DFT results

Compound, Space group, Case, Functional, Remark, Result
Nb2V2C3, R3m, "Mn substituting for Nb (6-fold site), 1 in 8", mBEEF, doubtful: it includes the strain energy of another functional's geometry, energy of substitution 2.48 eV
α-zinc orthovanadate, -, "Te at the Zn position (site 1 of 2), site fraction 1/6", DFT (PBEsol), -, total magnetic moment per cell 1.954 μ_B; largest atomic spin magnetic moment 0.543 μ_B